DFT results

Q: What does r²SCAN give for the a-Al0.8Hf0.2O1.6/4H-SiC heterojunction (remark: a learned potential made the glass)?
A: The gate dielectric density is 4.43 g/cm^3 and the ion-clamped dielectric constant of the insulator is 2.96.

Q: What does r²SCAN give for the a-Al2O3/4H-SiC heterojunction (remark: a learned potential made the glass)?
A: The gate dielectric density is 2.84 g/cm^3 and the ion-clamped dielectric constant of the insulator is 2.61.

Task: estimate the r²SCAN result for the a-Al0.9In0.1O1.5/4H-SiC heterojunction (remark: a learned potential made the glass).
Answer: gate dielectric density 3.33 g/cm^3 and ion-clamped dielectric constant of the insulator 2.79

Q: What does r²SCAN give for amorphous Si0.8Al0.2O1.38N0.35 on 4H-SiC (remark: a learned potential made the glass)?
A: The gate dielectric density is 2.41 g/cm^3 and the ion-clamped dielectric constant of the insulator is 2.46.

Task: estimate the r²SCAN result for the a-Si0.9Sr0.1O1.9/gallium nitride heterojunction (remark: a learned potential made the glass).
Answer: gate dielectric density 2.48 g/cm^3 and ion-clamped dielectric constant of the insulator 2.23

Task: estimate the r²SCAN result for the a-BLaO3/gallium nitride heterojunction (remark: a learned potential made the glass).
Answer: gate dielectric density 4.72 g/cm^3 and ion-clamped dielectric constant of the insulator 3.30

Q: What does r²SCAN give for the a-Si0.7La0.3O1.35N0.34/4H-SiC heterojunction (remark: a learned potential made the glass)?
A: The gate dielectric density is 3.71 g/cm^3 and the ion-clamped dielectric constant of the insulator is 3.07.

Q: What does r²SCAN give for amorphous AlBO3 on GaN (remark: a learned potential made the glass)?
A: The gate dielectric density is 2.27 g/cm^3 and the ion-clamped dielectric constant of the insulator is 2.31.

Q: What does r²SCAN give for amorphous Si0.9P0.1O2.05 on GaN (remark: a learned potential made the glass)?
A: The gate dielectric density is 2.26 g/cm^3 and the ion-clamped dielectric constant of the insulator is 2.15.

Q: What does r²SCAN give for the a-Si0.7Y0.3O1.85/gallium nitride heterojunction (remark: a learned potential made the glass)?
A: The gate dielectric density is 3.13 g/cm^3 and the ion-clamped dielectric constant of the insulator is 2.60.

Task: estimate the r²SCAN result for the a-LaYO3/4H-SiC heterojunction (remark: a learned potential made the glass).
Answer: gate dielectric density 5.47 g/cm^3 and ion-clamped dielectric constant of the insulator 3.93

Q: What does r²SCAN give for the a-Ti0.5Y0.5O1.07N0.46/4H-SiC heterojunction (remark: a learned potential made the glass)?
A: The gate dielectric density is 4.41 g/cm^3 and the ion-clamped dielectric constant of the insulator is 5.06.

Q: What does r²SCAN give for the a-Si0.6Al0.4O1.54N0.17/gallium nitride heterojunction (remark: a learned potential made the glass)?
A: The gate dielectric density is 2.42 g/cm^3 and the ion-clamped dielectric constant of the insulator is 2.40.

Task: estimate the r²SCAN result for the a-BaTiO3/gallium nitride heterojunction (remark: a learned potential made the glass).
Answer: gate dielectric density 4.27 g/cm^3 and ion-clamped dielectric constant of the insulator 3.42

Task: estimate the r²SCAN result for amorphous Al0.9Y0.1O1.5 on 4H-SiC (remark: a learned potential made the glass).
Answer: gate dielectric density 3.18 g/cm^3 and ion-clamped dielectric constant of the insulator 2.76

Task: estimate the r²SCAN result for the a-HfO2/gallium nitride heterojunction (remark: a learned potential made the glass).
Answer: gate dielectric density 8.91 g/cm^3 and ion-clamped dielectric constant of the insulator 4.13

Q: What does r²SCAN give for amorphous Si0.8Sc0.2O1.63N0.18 on 4H-SiC (remark: a learned potential made the glass)?
A: The gate dielectric density is 2.50 g/cm^3 and the ion-clamped dielectric constant of the insulator is 2.56.

Task: estimate the r²SCAN result for amorphous AlGaO3 on GaN (remark: a learned potential made the glass).
Answer: gate dielectric density 3.89 g/cm^3 and ion-clamped dielectric constant of the insulator 2.94

Task: estimate the r²SCAN result for the a-Hf2P2O9/gallium nitride heterojunction (remark: a learned potential made the glass).
Answer: gate dielectric density 4.50 g/cm^3 and ion-clamped dielectric constant of the insulator 2.61

Q: What does r²SCAN give for the a-Si0.6Al0.4O1.8/gallium nitride heterojunction (remark: a learned potential made the glass)?
A: The gate dielectric density is 2.33 g/cm^3 and the ion-clamped dielectric constant of the insulator is 2.23.

Q: What does r²SCAN give for the a-Al0.7P0.3O1.8/gallium nitride heterojunction (remark: a learned potential made the glass)?
A: The gate dielectric density is 2.42 g/cm^3 and the ion-clamped dielectric constant of the insulator is 2.25.

Task: estimate the r²SCAN result for amorphous Si0.8Sr0.2O1.8 on GaN (remark: a learned potential made the glass).
Answer: gate dielectric density 2.60 g/cm^3 and ion-clamped dielectric constant of the insulator 2.25

Q: What does r²SCAN give for the a-Ta0.9Zr0.1O1.49N0.64/4H-SiC heterojunction (remark: a learned potential made the glass)?
A: The gate dielectric density is 7.67 g/cm^3 and the ion-clamped dielectric constant of the insulator is 5.26.

Q: What does r²SCAN give for amorphous Be2La2O5 on GaN (remark: a learned potential made the glass)?
A: The gate dielectric density is 5.30 g/cm^3 and the ion-clamped dielectric constant of the insulator is 3.81.